Computed values

In the lab, HgTe (F-43m) shows a refractive index of 3.7. Within r²SCAN, of the electrons alone, HgTe (mercury(II) telluride) (P3₂21) is found to have a birefringence δ of 0.550 and an optical index n of 3.700.
Within r²SCAN, of the electrons alone, at long wavelengths, NaPF₆ (sodium hexafluorophosphate) (R-3) is found to have a birefringence δ of 0.012 and an optical index n of 1.270.